{"compound": "HfSeTe", "system": "two-dimensional structure, +1.2% biaxial strain in its plane", "method": "PET-OMAD-S (machine-learned potential)", "E_strained − E_unstrained [meV per atom]": 2.151, "average in-plane stress σ_2D (+ tensile, − compressive) [N/m]": 0.683}
{"compound": "antifluorite lithium telluride", "system": "-4.5% uniaxial strain along [001], other dimensions held", "method": "DFT (PBEsol)", "calculated smallest valence-to-conduction band gap at the same k-point [eV]": 3.209}
{"compound": "ZrMoSiGe", "space_group": "Pmmm", "method": "TPSS", "remark": "doubtful: it includes the strain energy of another functional's geometry", "ΔE_f [eV/atom]": -0.28}
{"compound": "Ni6Pd", "space_group": "R-3", "method": "MEAM (force field)", "C44 [GPa]": 68.54}
{"compound": "SnGe", "space_group": "R-3m", "system": "+1.5% biaxial strain in the (0001) plane", "method": "DFT (PBEsol)", "remark": "doubtful: the k-mesh, or the interpolation on it, may be too coarse", "density of states within about 0.2 eV of the Fermi energy [states/eV per atom]": 0.056}
{"compound": "NiCo4Si10", "space_group": "Immm", "method": "DFT (PBEsol)", "density of states within about 0.4 eV of the Fermi energy [states/eV per atom]": 0.278}
{"compound": "Ga3PSb2", "space_group": "I-4m2", "method": "r2SCAN meta-GGA", "remark": "without LO-TO splitting", "highest-frequency Γ mode without LO–TO splitting [cm-1]": 323}
{"compound": "Mo3NbS8", "space_group": "P-6m2", "system": "-0.75% uniaxial strain along [0001]", "method": "PBE+D3(BJ)", "volume [Å3/atom]": 17.4}
{"compound": "ZrHfS4", "system": "two-dimensional structure, +0.75% biaxial strain in its plane", "method": "HSE06 hybrid DFT", "E_vac − E_CBM [eV]": 4.96}
{"compound": "BiSbTe3", "space_group": "Cm", "method": "PBE+D3(BJ)", "length of lattice vector a [Å]": 15.38, "b lattice parameter [Å]": 4.277, "cell parameter along the c axis [Å]": 9.692, "crystallographic density D_x [g/cm3]": 7.451, "average nearest-neighbour interatomic distance [Å]": 2.940, "β angle of the conventional unit cell [°]": 94.12}
{"compound": "AlGaP2", "space_group": "Pmc21", "system": "+2.25% shear strain between [010] and [001]", "method": "GLLB-SC", "hole eff. mass (directional harmonic avg.) [m_0]": 0.388}
{"compound": "VBiTe4", "space_group": "P2/m", "system": "-3.6% biaxial strain in the (001) plane", "method": "DFT (PBEsol)", "length of lattice vector a [Å]": 5.767, "b lattice parameter [Å]": 3.649, "cell parameter along the c axis [Å]": 7.815, "crystallographic density D_x [g/cm3]": 7.822, "average nearest-neighbour interatomic distance [Å]": 2.730, "smallest first-neighbour distance of tellurium [Å]": 2.650}